formula  space group  system  functional  volume per atom [Å³/atom]
BaSr2SnO  #123  -  DFT-r2SCAN  29
AlIn3Te4  #97  -  HISS  32
InAl2N3  #119  -  DFT-r2SCAN  12
Mg6InAl  #38  -  OFR2  21
TaIrRhZn  #119  -  DFT (LDA)  14
Pd3Ni3Ge2Si  #189  -  DFT-PBEsol  13
Ba10CaLa  I4/mmm  -  DFT-PBEsol  54
LaAgAlSi2  I4mm  -  PET-OMat-S (machine-learned potential)  20
RbCu4S3  P4/mmm  -  DFT-r2SCAN  18
CoAl2  P-62m  -  DFT-HSE06  13
SnSi7  R3  +1.5% biaxial strain in the (0001) plane  DFT-HSE06  20
CdHg4Te5  #44  -  DFT-PBEsol  34
W2MoS6  #8  (001) plane strained biaxially by -1.2%  PET-OMat-S+D3(BJ) (machine-learned potential)  17
YPd2As2  #164  -  DFT-r2SCAN  20
KLi5Bi2  #156  -  DFT-PBEsol  26
BaSr3Ag4Se6  #8  -  SevenNet-0 (machine-learned potential)  27